First-principles data

formula	symmetry	theory	result	experiment
CoCuAl	I4mm	BEEF-vdW	density of states within about 0.2 eV of the Fermi energy 0.497 states/eV per atom; average v_F 3.878 10⁵ m/s; polarization-averaged intraband plasma energy 4.452 eV; ħω_p,ab 4.272 eV; free-carrier plasma energy in the c direction 4.791 eV; direction-averaged resistivity scaling figure of merit (ρ_0λ) 11.65 10⁻¹⁶ Ω m²	-
orthorhombic NbB	Pnma, No. 62	PET-OMAD-S (machine-learned potential)	Voigt–Reuss–Hill shear modulus 165.5 GPa; polycrystalline Young's modulus (Hill) 399.7 GPa; Poisson's ratio (Voigt–Reuss–Hill average) 0.208; isotropic aggregate V_P 7.654 km/s; transverse wave speed c_T in a polycrystalline solid 4.649 km/s; elastic-constant Debye temperature T_D 682.6 K	NbB (Cmcm): Debye temperature = 566 K (0 K)
hexagonal CaYS2	P63/mmc, No. 194	DFT-PBEsol	lowest optical-branch frequency at the BZ center (negative for an imaginary mode) 73.23 cm-1; phonon contribution to the basal-plane electrical resistivity at 300 K 25.66 μΩ·cm; phonon-limited resistivity along the c axis at 300 K 25.00 μΩ·cm; dimensionless electron–phonon coupling λ_el-ph 0.320; electronic MFP λ_e (T = 300 K) 7.691 nm	-
Au2CuPS4	I-4	DFT (LDA)	hole effective mass (harmonic mean over directions) 0.673 m_0	-